[r2SCAN+rVV10] wurtzite GaN doped with Zn on 18.8% of cation sites and charge-compensated by vacancies on 6.25% of the N sites, no applied stress, one SQS realization with cell contents Ga39Zn9N45, uniformly poled (one domain) (remark: not checked against measurements): piezoelectric constant e33 = 0.85 C/m², piezoelectric constant e31 = -0.46 C/m², piezoelectric constant e15 = -0.30 C/m², piezoelectric constant e31,f of a clamped film = -0.70 C/m²